a regular Si-Si bond with added 2 H near the interface of nitrided SiO2 on Si(001), 1.2 Å into the Si from interface 1; DFT-r2SCAN (remark: one site in one model; this method missed its lab check); Si-H bond length (charge state 0): 1.502 Å; harmonic Si-H stretch wavenumber (charge state 0): 2085 cm-1; anharmonic Si-H stretch wavenumber (charge state 0): 2003 cm-1; harmonic Si-D stretch wavenumber (charge state 0): 1500 cm-1; anharmonic Si-D stretch wavenumber (charge state 0): 1458 cm-1